{"compound": "Ag₃Cu₃Bi₂", "space_group": "Pmm2", "method": "optB88-vdW", "average DOS within approximately ±0.2 eV of the Fermi level [states/eV per atom]": 0.398}
{"compound": "Fe₃Co₂Pd", "space_group": "P4/mmm", "method": "PBE", "average DOS within approximately ±0.2 eV of the Fermi level [states/eV per atom]": 0.675, "degree of spin polarisation around EF [%]": -56.49, "largest single-site spin moment (m_max) [μB]": 2.889}